First-principles data

## freestanding Hf0.5Zr0.5O2 membrane with (110) faces and 6 cation layers, derived from the tetragonal P42/nmc polymorph, indices defined for lattice constants 3.6, 3.6, 5.2 Å, hafnium and zirconium occupying alternate planes, double-sided adsorption with 4 H2O per side in a 26 Å² cell
r²SCAN on r²SCAN+rVV10 geometries results
remark: not checked against measurements; some molecules are loosely bound and turn easily; sensitive to the arrangement of H
magnitude of the difference between its faces' vacuum levels: 0.01 eV

## unsupported (100) nanosheet comprising 6 cationic layers of m-HfO2 (P21/c), 2 H2O adsorbed on each surface per 27 Å² cell
LDA on r²SCAN+rVV10 geometries results
remark: not checked against measurements; sensitive to the arrangement of H
magnitude of the difference between its faces' vacuum levels: 0.00 eV

## (111) slab in vacuum with 5 cation layers cleaved from bulk cubic ZrO2 (space group P-43m), 1 HF adsorbed on each surface per 45 Å² cell
r²SCAN+rVV10 results
remark: not checked against measurements; the film left that phase as it relaxed, and what it became depends on the search; sensitive to the arrangement of H
magnitude of the difference between its faces' vacuum levels: 0.01 eV

## freestanding (100)-oriented film of rocksalt MgO (Fm-3m, 8 cation layers thick), (2×2) cell, 5 H2O(ads)/35 Å² on each side
LDA on r²SCAN+rVV10 geometries results
remark: not checked against measurements; some molecules are loosely bound and turn easily; sensitive to the arrangement of H
magnitude of the difference between its faces' vacuum levels: 0.00 eV

## unsupported ultrathin film of alpha-phase Al2O3 (corundum, R-3c) consisting of 8 cation layers parallel to (01-12), 1 O replaced with 1 NH per face per 24 Å² surface unit cell, indices based on a 4.8 × 4.8 × 13.0 Å unit cell
r²SCAN on r²SCAN+rVV10 geometries results
remark: not checked against measurements; sensitive to the arrangement of H
magnitude of the difference between its faces' vacuum levels: 0.00 eV

## free-standing SnO2(100) thin film (rutile, P42/mnm, 6 cation layers), (2×1) cell, 2 HF(ads)/30 Å² on each side
r²SCAN+rVV10 results
remark: not checked against measurements; sensitive to the arrangement of H
magnitude of the difference between its faces' vacuum levels: 0.00 eV
change in ionisation energy from the bare film (from the bulk band edge, mean of both faces): 0.08 eV